Task: estimate the HSE06 result for a threefold-coordinated Ge with two O and one Ge neighbours and an unpaired dangling bond, near the GeO₂/Ge(001) interface (model 2) (1.2 Å into the a-GeO₂ from interface 1) (remark: one site in one model; a metastable level; this method missed its lab check).
Answer: (+1/0) charge transition level above the Ge VBM 0.62 eV and (0/-1) charge transition level above the Ge VBM 0.38 eV